* Ag3Na5O4 (I4/mmm): MACE-MPA-0 (machine-learned potential) polycrystalline shear modulus in the Voigt-Reuss-Hill approximation 25.48 GPa, E_Hill 63.28 GPa, C11 60.29 GPa, C12 18.15 GPa, C13 14.66 GPa, C33 193.4 GPa
* ordered Si0.5Sn0.5 (Fm-3m): CHGNet 0.3.0 (machine-learned potential) polycrystalline shear modulus in the Voigt-Reuss-Hill approximation 26.43 GPa, E_Hill 62.21 GPa, energy per atom referenced to the P3m1 structure 236.0 meV/atom, Poisson's ratio (Hill) 0.177, isotropic aggregate VP 3.650 km/s, isotropic aggregate VS 2.287 km/s
* Y4Bi2NbSbSe14 (C2/m): SevenNet-0 (machine-learned potential) polycrystalline shear modulus in the Voigt-Reuss-Hill approximation 13.25 GPa, E_Hill 36.58 GPa
* BaHgSe2 (R-3m): SevenNet-l3i5 (machine-learned potential) polycrystalline shear modulus in the Voigt-Reuss-Hill approximation 1.70 GPa, E_Hill 4.95 GPa, C11 17.71 GPa, C12 15.27 GPa, C13 21.07 GPa, C33 49.33 GPa
* MgCuO2 (Pmn2_1): PET-OMat-S (machine-learned potential) polycrystalline shear modulus in the Voigt-Reuss-Hill approximation 31.12 GPa, E_Hill 86.04 GPa
* ordered CuIn0.5Ga0.5O2 (P-3m1): DFT-r2SCAN polycrystalline shear modulus in the Voigt-Reuss-Hill approximation 46.74 GPa, E_Hill 127.2 GPa, C11 200.8 GPa, C12 92.06 GPa, C13 111.2 GPa
* NaCl-type stannous selenide: DFT-PBEsol polycrystalline shear modulus in the Voigt-Reuss-Hill approximation 30.07 GPa, E_Hill 76.43 GPa, C11 145.4 GPa, C12 10.70 GPa, C44 16.32 GPa, Poisson's ratio (Hill) 0.271 [experimental value: SnSe (α, Pnma): shear modulus = 16 GPa, Young's modulus = 39 GPa, Poisson's ratio = 0.22]
* SbP4TaO10 (Pc): DFT-PBE polycrystalline shear modulus in the Voigt-Reuss-Hill approximation 18.85 GPa, E_Hill 48.66 GPa
* Y3Sc2InSb6 (P3m1): PET-OMAD-S (machine-learned potential) polycrystalline shear modulus in the Voigt-Reuss-Hill approximation 26.68 GPa, E_Hill 70.00 GPa, C11 96.76 GPa, C12 37.49 GPa, C13 51.09 GPa, C33 85.70 GPa
* cadmium monoxide (CdO) (P4_2/mnm): DFT-PBEsol polycrystalline shear modulus in the Voigt-Reuss-Hill approximation 15.06 GPa, E_Hill 42.91 GPa, C11 96.64 GPa, C12 83.72 GPa, C13 99.86 GPa, C33 161.5 GPa
* Fe2Pt3AuNi2 (Pmm2): EAM (force field) polycrystalline shear modulus in the Voigt-Reuss-Hill approximation 51.93 GPa, E_Hill 143.2 GPa, Poisson's ratio (Hill) 0.378, isotropic aggregate VP 4.061 km/s, isotropic aggregate VS 1.796 km/s, θD^el 256.4 K
* LiScF4 (Cmmm), at 1 GPa: DFT-PBEsol polycrystalline shear modulus in the Voigt-Reuss-Hill approximation 33.31 GPa, E_Hill 85.92 GPa